Calculated properties

[PBEsol on HSE06 geometries] beta-silicon nitride (P6_3/m, no. 176), Au_Si, charge -2, spin 1/2, about C1 symmetry, nucleus: N with 2 Si at 1.66 to 1.67 Å and 1 Au at 2.09 Å, 2.09 Å from the atom with the most spin: ¹⁴N Fermi contact hyperfine constant = 42.8 MHz, ¹⁴N dipolar HFCC A_dip (A∥ = A_iso + 2A_dip) = 11.9 MHz, quadrupolar coupling constant CQ for nitrogen-14 = -2.80 MHz, integrated spin magnetization in the atom's Voronoi volume = 0.243 electrons
[DD-PBE0 on HSE06 geometries] wurtzite AlN (P63mc), O on N's site next to a vacancy of Al, charge +1, spin 3/2, about Cs symmetry, nucleus: N with 3 Al at 1.88 to 1.90 Å, with the most spin, mean of 3 alike (remark: a state with opposed spins is lower; the ground state is unsure): ¹⁴N Fermi contact hyperfine constant = 8.46 MHz, ¹⁴N dipolar HFCC A_dip (A∥ = A_iso + 2A_dip) = 12.6 MHz, quadrupolar coupling constant CQ for nitrogen-14 = 5.74 MHz, integrated spin magnetization in the atom's Voronoi volume = 0.853 electrons
[HSE06] wurtzite gallium nitride, Ni_i, charge +2, spin 1, about C3v symmetry, nucleus: N with 4 Ga at 2.01 to 2.06 Å and 1 Ni at 2.08 Å, 2.08 Å from the atom with the most spin, mean of 3 alike: ¹⁴N Fermi contact hyperfine constant = 8.98 MHz, ¹⁴N dipolar HFCC A_dip (A∥ = A_iso + 2A_dip) = 1.93 MHz, quadrupolar coupling constant CQ for nitrogen-14 = 0.78 MHz, asymmetry parameter of the electric-field-gradient (EFG) tensor = 0.46, integrated spin magnetization in the atom's Voronoi volume = 0.056 electrons, local s-channel spin population (PAW-sphere projection) = 0.006 electrons
[HSE06] sinoite (disilicon dinitride oxide), Al_Si, charge +1, spin 1, about C1 symmetry, nucleus: N with 2 Si at 1.76 to 1.77 Å and 1 Al at 1.90 Å, with the most spin, mean of 2 alike: ¹⁴N Fermi contact hyperfine constant = 12.0 MHz, ¹⁴N dipolar HFCC A_dip (A∥ = A_iso + 2A_dip) = 17.9 MHz, quadrupolar coupling constant CQ for nitrogen-14 = 4.51 MHz, asymmetry parameter of the electric-field-gradient (EFG) tensor = 0.37, integrated spin magnetization in the atom's Voronoi volume = 0.762 electrons, local s-channel spin population (PAW-sphere projection) = 0.018 electrons